DFT-PBEsol predicts that a neutral Sb vacancy defect (site 2 of 4) in In4GaAsSb4 (space group #44) (30-atom cell, from the pure elements) has a formation energy of 2.2 eV.

DFT-HSE06 predicts that a neutral vanadium-on-Ir antisite defect in V7Ir (space group #139) (32-atom cell, V-rich) (remark: doubtful: it includes the strain energy of another functional's geometry) has a formation energy of -0.1 eV.

DFT-PBEsol predicts that a neutral La vacancy (9-fold site) in La8PtGe5 (space group I-4) (28-atom cell, from the pure elements) has a formation energy of 2.8 eV.

DFT-r2SCAN gives a neutral Ge vacancy defect in Mn6Ge2P (space group #189) (27-atom cell, from the pure elements) a formation energy of 2.2 eV.

rVV10 gives the neutral Li interstitial in Ta2Pt2Se5Te3 (space group #156) (36-atom cell, from the pure elements) a formation energy of -1.1 eV.

r2SCAN+rVV10+SOC predicts that a neutral Al-on-La antisite defect in La2CoAl8 (space group #123) (33-atom cell, from the pure elements) (remark: doubtful: it includes the strain energy of another functional's geometry) has a formation energy of 2.6 eV.

PET-OMat-S (machine-learned potential) predicts that a neutral Mn vacancy (next to 8 Al and 4 Mn) in Mn4GaAl3 (space group Pmmm) (32-atom cell, from the pure elements) has a formation energy of 1.6 eV.

SCAN+rVV10 predicts that a neutral Cu interstitial in CdZn5SeTe5 (space group P3m1) (36-atom cell, from the pure elements) (remark: doubtful: it includes the strain energy of another functional's geometry) has a formation energy of 2.3 eV.

DFT-HSE06 gives a neutral Zr vacancy defect (site 1 of 2) in Zr3TiN4 (space group #139) (32-atom cell, from the pure elements) (remark: doubtful: it includes the strain energy of another functional's geometry) a formation energy of 3.3 eV.

DFT-r2SCAN predicts that a neutral Ga vacancy defect in Y2GaSnGe (space group #11) (30-atom cell, from the pure elements) (remark: doubtful: it includes the strain energy of another functional's geometry) has a formation energy of 1.0 eV.

DFT-r2SCAN predicts that the neutral Li interstitial in La2NiTiO6 (space group #148) (30-atom cell, from the pure elements) (remark: not the ground state) has a formation energy of 2.0 eV.

rVV10 predicts that a neutral S vacancy defect (site 3 of 3) in ZrSnS3Se (space group #8) (36-atom cell, from the pure elements) has a formation energy of 1.0 eV.

DFT-r2SCAN gives a neutral P vacancy (site 4 of 4) in Ga5Al3N4P4 (space group Pm) (32-atom cell, from the pure elements) a formation energy of 2.0 eV.

optB88-vdW predicts that a neutral Pt-on-Ag antisite defect in Zr4PtAg (space group #123) (24-atom cell, from the pure elements) (remark: doubtful: it includes the strain energy of another functional's geometry) has a formation energy of -1.8 eV.

DFT-HSE06 predicts that a neutral O vacancy defect in PbHfO3 (lead hafnate) (space group #160) (35-atom cell, from the pure elements) (remark: doubtful: it includes the strain energy of another functional's geometry) has a formation energy of 5.4 eV.

SevenNet-0 (machine-learned potential) gives a neutral Pt vacancy in Y3Pt4Ge4 (space group C2/m) (33-atom cell, from the pure elements) a formation energy of 1.4 eV.

DFT-PBEsol predicts that the neutral H interstitial in rutile-type zirconia (24-atom cell, O-rich) has a formation energy of 1.7 eV.

DFT-r2SCAN predicts that a neutral Ge vacancy defect (next to 3 Ge, 5 Mo and 2 Si) in Mo3Ge4Si2 (space group #12) (27-atom cell, from the pure elements) has a formation energy of 2.1 eV.

PET-MAD-S 1.6 (machine-learned potential) gives a neutral Se-on-Cd antisite defect in pyrite-type CdSe2 (space group #205) (24-atom cell, Se-rich) a formation energy of 1.8 eV.

SevenNet-0 (machine-learned potential) predicts that a neutral Si-on-Sn antisite defect (site 1 of 2) in SnSi6 (space group #8) (42-atom cell, Sn-rich) has a formation energy of -0.7 eV.

MACE-MPA-0 (machine-learned potential) gives a neutral O interstitial in TiNbPdZn (space group P4mm) (32-atom cell, from the pure elements) a formation energy of -3.7 eV.

DFT-r2SCAN predicts that a neutral O vacancy defect (next to 1 Al, 1 Ga and 2 Ni) in NiGaAlO4 (space group #74) (28-atom cell, from the pure elements) (remark: not the ground state) has a formation energy of 4.9 eV.

r2SCAN+D3(BJ)-ATM predicts that a neutral Si vacancy (site 2 of 7) in Ir2Pt6GeSi7 (space group Pm) (32-atom cell, from the pure elements) (remark: doubtful: it includes the strain energy of another functional's geometry) has a formation energy of 2.0 eV.

vdW-DF3-opt2 predicts that a neutral Ta vacancy defect in TaMo2Si6 (space group #21) (36-atom cell, from the pure elements) (remark: doubtful: it includes the strain energy of another functional's geometry) has a formation energy of 2.9 eV.